DFT results

Q: What does AM05 give for HfZr₂Ni₄Ge₂Si₂ in Immm (remark: doubtful: it includes the strain energy of another functional's geometry)?
A: The Zr₃Ni₄Ge₂Si₂–Hf₃Ni₄Ge₂Si₂ mixing energy (Immm endmembers as reference) is 13.89 meV per atom.